delafossite AgInO$_2$ (R$\bar{3}$m) by MACE-MPA-0 (machine-learned potential) -> ΔE$_f$ -1.18 eV atom⁻¹
ThPd (Pnma) by rVV10 (remark: doubtful: it includes the strain energy of another functional's geometry) -> ΔE$_f$ -0.75 eV atom⁻¹
CoNiB (Fmmm), (110) surface plane, 5.3 Å thick layer by GGA-PBEsol -> surface energy γ 2.97 J m⁻²
monoclinic In$_2$Ge$_2$O$_7$, (110) surface plane, 15.7 Å thick layer by vdW-DF2 -> calculated VBM–CBM gap 1.42 eV; vs expt.: bulk In2Ge2O7 (C2/m): band gap 4.43 eV
monoclinic GaAlO$_3$ (C2/m), (100) surface plane, 11.8 Å thick layer by DFT-LDA -> ionization energy 7.59 eV
ScBi$_2$FeO$_6$ (R3), Cl$_{O}$ (site 1 of 2), Cl doping level: 4.17% by GGA-PBEsol (remark: not the ground state) -> net magnetic moment of the simulation cell (spin only) 19 μ_B, maximum atom-resolved spin moment 3.487 μ_B
Hf$_3$Zr$_2$S$_9$Se (Cm) by PBE0@PBE -> calculated VBM–CBM gap 2.38 eV
CoNiSi$_2$ (P2$_1$), (100) surface plane, 13.4 Å thick layer by GGA-PBE -> surface energy γ 1.79 J m⁻²
1T-HfS2 (P-3m1), sheet, 4 layers by PBE+rVV10L -> EA 5.19 eV
CsVAs$_2$Te$_7$ (C2), (100) surface plane, 15.9 Å thick layer by GGA-PBE -> calculated VBM–CBM gap 0.00 eV
MnBi2Te4 (R-3m), sheet, 2 layers by PBE+U -> ionization energy 4.59 eV
FePI (Pmn2$_1$), Ge$_{P}$, 1 of 8 replaced by optB86b-vdW (remark: doubtful: the moment doesn't fit the electron count, so bands are partly filled on this k-mesh) -> net magnetic moment of the simulation cell (spin only) 0.851 μ_B, maximum atom-resolved spin moment 0.290 μ_B
nisbite (NiSb$_2$), (010) surface plane, 6.4 Å thick layer by GGA-PBE -> mean nearest-neighbour distance 2.517 angstrom, film thickness measured between the outermost atomic centers 4.794 angstrom, closest atom–atom distance 2.508 angstrom
HfC (P6$_3$/mmc) by GGA-PBE -> mass per unit volume 10.64 g/cm3, mean nearest-neighbour distance 2.222 angstrom, avg. distance from Hf to its 4 NNs 2.246 angstrom; vs expt.: HfC (Fm-3m): density 12.6 g/cm³ (theoretical density)
In$_4$PAs$_2$Sb (P3m1), neutral Sb$_{As}$ (site 1 of 2), 32-site supercell, all Δμ = 0 relative to the elemental phases by SevenNet-0 (machine-learned potential) -> defect formation enthalpy ΔH$_f$ 0.36 eV
Ga$_2$NP (P3m1), S$_{P}$, 25% S-doped, under -4.5% (0001) epitaxial strain by SCAN -> density of states within about 0.4 eV of the Fermi energy 0.138 states/eV per atom